r2SCAN predicts that O3 Pb1 Sn1 (R-3) (at p = 6 GPa) has a change in volume of -13.71 %.
HSE06 predicts that double perovskite MgLa2GeO6 (at p = 20 GPa) has a change in volume of -9.206 %.
r2SCAN predicts that Ga1 In1 N2 (P-4m2) (at p = 10 GPa) has a change in volume of -5.275 %.
r2SCAN gives Mg2AgInSe4 (I-42m) (at 3 GPa) a change in volume of -5.215 %.